Computed values

r2SCAN+rVV10 gives W(NtBu)2(NMe2)2 adsorbed on fluorinated bixbyite In2O3(111), with 3.4 bridging F per nm² (intact molecule, surface coverage 0.56 nm^-2) (remark: a bond of the surface opens) a net Bader charge of the adsorbate of 0.30 e and an adsorption-induced vacuum level shift of -1.04 eV. PBEsol on HSE06 geometries predicts that Mg on Hf's site next to N on O's site in HfO2 [Pca21] (charge +2, spin 1/2, on the O site with 3 Hf at a mean 2.10 Å, about C1 symmetry, nucleus: O with 4 Hf at 2.12 to 2.28 Å, 2.55 Å from the atom with the most spin) (remark: the electron may be partly the host's own) has an a_iso(¹⁷O) of -3.51 MHz, a ¹⁷O dipolar hyperfine coupling T (A∥ = a_iso + 2T) of -2.97 MHz, a ¹⁷O quadrupolar coupling constant CQ of -1.37 MHz and a Voronoi atomic spin population ρ of 0.018 electrons. r2SCAN predicts that an O atom (bonded to 1 In and 2 Ga; 2.73 Å from the defect) at an O vacancy with one H 4.4 Å away (charge +1; as H on metal; the missing O was bonded to 1 In and 2 Ga; the metals nearest to the vacant site are Ga at 2.1 Å, Ga at 2.5 Å, In at 2.7 Å, In at 3.1 Å and Ga at 3.2 Å) in non-crystalline In-Ga oxide of metal composition In:Ga = 2:1 (remark: such values missed their lab check; a learned potential made the glass) has a C_Q (e²qQ/h) of ¹⁷O of 4.53 MHz and an EFG asymmetry parameter η of 0.44. PBEsol ΔSCF on HSE06 geometries predicts that an O atom (bonded to 1 Al at 1.91 Å, 1 Zn at 2.05 Å and 2 In at 2.17 to 2.28 Å; 2.5 Å from the defect's centre; 0.5 Å into the amorphous InGaZn4O7 from the interface) at interstitial O (charge -2; 0.6 Å into the amorphous Al2O3 from the interface) in a stack of amorphous InGaZn4O7 with an amorphous Al2O3 overlayer (remark: atoms' shifts narrowly missed their lab check; one small model of the interface; includes a wider rearrangement of the stack) has an O 1s binding energy shift relative to the average inside the defect-free amorphous InGaZn4O7 of -0.39 eV, an initial-state contribution to the O 1s core-level shift relative to the mean line position inside defect-free amorphous InGaZn4O7 of -0.59 eV and an O 1s CLS, screening part (ref. mean line inside defect-free a-InGaZn4O7) of 0.20 eV. HSE06 on r2SCAN geometries gives Si3Ge (P-4m2) with B on 1.04% of the Si sites (3.8×10²⁰ cm⁻³) (ordered alloy, periodic array of neutral dopants, site beside 4 Si, at the undoped r2SCAN lattice, site symmetry -42m, no spin-orbit coupling) (remark: not checked against measurements; another form is close in energy, and other methods may prefer it) a Fermi level depth below the valence band maximum (undoped host, rigid-band approximation, same hole concentration) of 0.180 eV and a rigid-band density of states at the Fermi level of the undoped host at the same hole concentration of 3.4e+21 per eV per cm³. HSE06 gives Cl on O's site next to Cl on O's site in Cu2O [Pn-3m] (in its lowest form at each charge) (remark: the supercell may bias an open shell's anisotropy; not checked against measurements) a lowest principal value of the elastic dipole tensor for q = -1, EF = E_VBM (positive = expansive) of -6.4 eV, an intermediate principal component of the defect elastic dipole in charge state -1, Fermi energy at the valence-band maximum, positive for a defect that expands the host of -1.7 eV and a largest elastic dipole eigenvalue at charge -1, Fermi energy at the valence-band maximum (positive if the lattice expands) of 2.3 eV. HSE06 gives C_O with added H near the a-HfO2/a-InGaZn4O7 interface (0.2 Å deep in a-HfO2, measured from interface 1) (remark: one site in one model; the passivant doesn't stay bonded at the defect) a net magnetic moment (spin only) in charge state +2 of 1 Bohr magnetons and a Hirshfeld spin moment of the C atom carrying the most spin, charge state +2 of 0.53 Bohr magnetons. r2SCAN+rVV10 predicts that a loss peak (mostly the Si-H stretch of SiH bonded to three C) in the infrared difference spectrum (after less before, reacting groups only, field normal to the surface, 20 cm-1 line width) of the step Si-H* + Hf(NMe2)4 → Si-Hf(NMe2)3* + HNMe2 on hydrogen-terminated Si-face 4H-SiC(0001) surface (one H on each surface Si) (supercell cross-section 1.0 nm²) (remark: not checked against measurements; the product may have lower forms) has an infrared (IR) absorption intensity lost per simulation cell, as for one line of the same height of 82 km/mol. optB88-vdW//rev-vdW-DF2 gives the reaction Zr(Cp)* + H* → Zr* + CpH* on Al-terminated D023-ZrAl3(110) (remark: the same calculation in rev-vdW-DF2 missed its lab check; a lower minimum lies just before the saddle; only an estimate, as no saddle converged) an E_act vs. separately adsorbed reactants of 3.52 eV. r2SCAN gives the carbon-copper pair (C_O–Cu_i) in alpha-aluminum(III) oxide [R-3c] (charge state -1) (remark: such values missed their lab check, which had only other elements) an Al 2p XPS binding energy shift from the pristine host (initial-state approximation, one atom 1.8 Å away from the defect center) of -1.38 eV, an Al 2p XPS binding energy shift from the pristine host (initial-state approximation, one atom 2.0 Å away from the defect center) of -1.43 eV, an Al 2p XPS binding energy shift from the pristine host (initial-state approximation, one atom 2.1 Å away from the defect center) of -1.28 eV, an Al 2p XPS binding energy shift from the pristine host (initial-state approximation, one atom 2.7 Å away from the defect center) of -1.33 eV, an Al 2p XPS binding energy shift from the pristine host (initial-state approximation, one atom 2.9 Å away from the defect center) of -0.21 eV and an Al 2p XPS binding energy shift from the pristine host (initial-state approximation, one atom 3.1 Å away from the defect center) of -0.25 eV. PBEsol gives a 5-atom Sb cluster on bare β-Si3N4(0001) (no reaction with the surface) (remark: the same calculation in r2SCAN+rVV10 missed its lab check; the surface is metastable, as it has a lower form) an E(heaped or upright) − E(flat-lying) of 0.84 eV. rev-vdW-DF2 gives Cp adsorbed on Ni/Si-terminated NiSi(111) precovered with 10.4 O per nm² (cell cross-section 1.16 nm^2) (remark: this method missed its lab check on clean surfaces; the layer has a lower arrangement that the search missed; the search may have missed a lower arrangement of the layer; may include a further rebuilding of the surface) an E_f (vs. CH4(g), H2(g)) of 5.45 eV and a ΔΔE_ads vs. clean surface (positive = weaker binding) of 1.17 eV. r2SCAN predicts that Ru at the Σ17 (410) symmetric tilt grain boundary about [001] in fcc Cu (occupying Cu lattice sites, 3.79 solutes per nm²) (remark: the functionals differ on the solute's moment) has a local magnetic moment on the Ru solute of 1.42 Bohr magnetons. HSE06 gives magnesium-site cobalt (Co_Mg) in MgO (magnesium monoxide) (charge +2, spin 1/2, about D3d symmetry, nucleus: Mg with 6 O at 2.07 to 2.13 Å, 2.99 Å from the atom with the most spin, mean of 12 alike) a Voronoi atomic spin population ρ of 0.001 electrons. HSE06 on r2SCAN+rVV10 geometries gives La-doped monoclinic HfO2 (P21/c) with 12.5% of the cation sites substituted, charge-compensating vacancies on 3.12% of the O sites and the dopants clustered on neighbouring sites (Hf28La4O62 supercell, zero stress) (remark: not checked against measurements; the polar phase is strongly distorted) a highest occupied electronic level measured from that of the polar Pca2_1 structure, with energies lined up at the anions of 0.06 eV and a conduction band minimum relative to that of the polar Pca21 phase (aligned at the anions) of -0.27 eV. PW6B95-D3(BJ)//ωB97X-D3(BJ) gives the gas-phase protolysis Rh(hfac)(CO)2 + HCOOH → Rh(HCOO)(CO)2 + Hhfac (Hhfac: hexafluoroacetylacetone (enol), hfac: hexafluoroacetylacetonate) (remark: the same calculation in ωB97M-V missed its lab check on activation energies; the saddle lies below the separated products; part of the path wasn't followed, so the barrier may be higher) a singlet TS enthalpy relative to isolated reactants (T = 298 K) of 21.2 kJ mol⁻¹. RPBE predicts that W substituting for Al at the coincidence interface of Al-terminated θ-CuAl2(001) with Ti(0001) (1.08 nm² of interface per solute atom, supercell with 3:15 surface cells, rotation angle 15°, in-plane strains in Ti of 0.1% and -3.6%) (remark: the same calculation in r2SCAN missed its lab check; an idealized interface, with no sites tried inside the Ti; the partner has distorted; the interface was relaxed in a higher electronic state; the conductor would break within itself first; the fracture surfaces are metastable) has a Δ(2γ_int) per solute atom in the Rice-Wang model, solute on the Ti fracture surface (negative = embrittling) of 2.16 eV. RPBE//rev-vdW-DF2 predicts that C2H5 adsorbed on Ru(0001) precovered with 1.9 (MeCp) per nm² (1.59 nm² cell) (remark: the same calculation in rev-vdW-DF2 missed its lab check on clean surfaces) has an E_f (vs. CH4(g), H2(g)) of 1.90 eV. HSE06+D3(BJ) gives an O vacancy near the a-HfO2/monolayer-WSe2 interface (a-HfO2 side, 5.2 Å from interface 1, site with 4 Hf nearest neighbors) (remark: one site in one model; a metastable level; a nearby site is lower; a lower state of another sort isn't counted; a lower structure may be missing; this method missed its lab check; includes rebonding) a frozen-geometry +1 → +2 transition level above the valence-band top of monolayer WSe2 of -0.27 eV, a relaxation energy after the vertical transition from charge +1 to +2 of 1.60 eV and a ΔQ (+2/+1) of 15.1 amu^½ Å. HSE06-D3(BJ)//r2SCAN+rVV10 predicts that the etch reaction CaF2(s) + 2 C2H6(g) → Ca(C2H5)2(g) + 2 HF(g) of periodic bulk crystal of CaF2 [Fm-3m] (remark: only r2SCAN+rVV10 has a lab check's verdict) has an overall reaction energy per atom removed of 10.20 eV. r2SCAN predicts that polar orthorhombic (Pca21) Hf0.5Zr0.5O2 with Y on 6.25% of the cation sites and P on 6.25% of the cation sites (at zero stress, single quasirandom Hf14Zr14Y2P2O64 supercell without domain walls, tensor axes: 1 long axis, 3 along P (P = 0 in fluorite)) (remark: not checked against measurements; functionals disagree widely) has an e33 of -0.71 C/m². r2SCAN+rVV10 gives tetragonal (P42/nmc) Hf0.5Zr0.5O2 with N on 3.12% of the anion sites and compensating vacancies on 1.56% of the O sites (clamped to the polar phase's (111) plane at 0% biaxial strain, in its own lowest orientation, one quasi-random Hf16Zr16O61N2 cell) an effective CN of N of 3.9 and a mean bond length around N of 2.162 Å. r2SCAN+rVV10 predicts that the band of the scissor of GeH2 bonded to Ge (mixed with the scissor of GeH2 bonded to two Ge; one mode per cell) at the reacting site after the step Ge2H6(g) → Ge2H5* + H* (at the two atoms of one dimer (bare Ge and bare Ge)) on clean Si(001)-2×1 (2.4 nm² cell) (remark: the product may have lower forms) has a harmonic vibrational wavenumber ν̃ of 831 cm^-1 and a harmonic freq. (deuterated, H → D) of 592 cm^-1. r2SCAN ΔSCF on r2SCAN+rVV10 geometries predicts that a surface Zn atom (bonded to 3 O, and to N of the adsorbate; 1.2 Å below the adsorbate-free surface's top heavy atom) beside the adsorbed product of the step O-Ga(NMe2)2* + H2O → O-Ga(NMe2)(OH)* + HNMe2 (earlier: Ga(NMe2)3 monomer binds at O-H and loses NMe2 as HNMe2) on hydroxylated wurtzite ZnO(0001) surface with 5.6 OH per nm² in bridge sites (θ = 0.92 nm⁻²) (remark: its lab check passed, but had no case like this; the slab has an unscreened polarization field; the product may have lower forms) has a final-state contribution to the Zn 2p3/2 core-level shift relative to the substrate peak of 0.01 eV.